| compound | symmetry | case | functional | remark | result |
|---|---|---|---|---|---|
| Mg3P2O8 | No. 64 | +2% biaxial strain in the (001) plane | SG4 | - | theoretical min. direct gap 5.162 eV |
| TaTi2Se4Te2 | No. 156 | -2% biaxial strain in the (0001) plane | r2SCAN+D3(BJ) | - | strain energy E_s 10.37 meV/atom; average in-plane stress (tensile positive) -3.164 GPa |
| C26H10N4Te4 | No. 2 | - | r2SCAN+rVV10 | - | formation energy from the elements 0.26 eV per atom |
| POF | No. 92 | - | r2SCAN meta-GGA | - | average volume per atom 15.8 Å³/atom |
| PbSi7C3Ge5 | No. 160 | at 8 GPa | r2SCAN meta-GGA | - | average volume per atom 16.8 Å³/atom |
| VS3 | No. 63 | - | r2SCAN+D3(BJ) | not the ground state; doubtful: a missing or small moment may come from starting with too little spin, or none | average volume per atom 17.2 Å³/atom |
| Pd8Al | No. 139 | at 6 GPa | DFT (PBEsol) | - | average volume per atom 14.0 Å³/atom |
| Rb5CuO2Te | P4/mmm | - | DFT (PBEsol) | doubtful | hole effective mass m_h* harmonically averaged over directions 2.538 m0 |
| CaAg2Ge2 | No. 139 | +1.5% biaxial strain in the (001) plane | PET-OMAD-S (machine-learned potential) | - | strain energy E_s 2.802 meV/atom; average in-plane stress (tensile positive) 1.361 GPa |
| C7H6FN3O4S2 | P1 | +2.4% biaxial strain in the (001) plane | r2SCAN+D3(BJ) | - | average volume per atom 11.3 Å³/atom |
| Sc2SnSb | No. 63 | - | OFR2 | - | DOS near E_F (about ±0.2 eV) 0.384 states/eV per atom |
| Al3Ga4N4As3 | No. 44 | - | r2SCAN meta-GGA | - | theoretical band gap 0.00 eV |